DFT results

TmScS3 [Pnma] by GGA-PBE → shear modulus 36 GPa, Young's modulus 92 GPa
Tl$_2$HgO$_2$ [C2/m] by r2SCAN+rVV10 → shear modulus 10 GPa, Young's modulus 27 GPa
LiTaOF$_4$ [C2] by r2SCAN+rVV10 → shear modulus 20 GPa, Young's modulus 50.6 GPa
CrBe$_2$C$_2$ [P6$_3$/mmc] by r²SCAN → shear modulus 208 GPa, Young's modulus 468 GPa
beta1-NdMg$_3$ by GGA-PBE → shear modulus 26 GPa, Young's modulus 65 GPa
Nb$_4$O$_5$ [Cmmm] by r²SCAN → shear modulus 115 GPa, Young's modulus 296 GPa
LiNbB$_4$ [C2/m] by r²SCAN → shear modulus 167 GPa, Young's modulus 390 GPa
NbW$_8$Mo [R3m] by r²SCAN → shear modulus 144 GPa, Young's modulus 373 GPa
LuFe2Si2 [I4/mmm] by r²SCAN → shear modulus 70 GPa, Young's modulus 178 GPa
Zr$_3$Cd [P4/mmm] by r²SCAN → shear modulus 39 GPa, Young's modulus 102 GPa
Eu$_3$SnN [Pm-3m] by r²SCAN → shear modulus 37.9 GPa, Young's modulus 94 GPa
RhPtAg$_2$Cd$_4$ [P4/mmm] by r2SCAN+rVV10 → shear modulus 31 GPa, Young's modulus 85 GPa
CaIn2P2 [P63/mmc] by r²SCAN → shear modulus 40 GPa, Young's modulus 98 GPa
InIr$_3$S$_6$ [Pc] by r²SCAN → shear modulus 78 GPa, Young's modulus 199 GPa
Cs$_3$OI [P6$_3$/mmc] by r2SCAN+rVV10 → shear modulus 7 GPa, Young's modulus 18 GPa
LuGaAl [Pnma], spin-paired calculation by r²SCAN → shear modulus 57 GPa, Young's modulus 141 GPa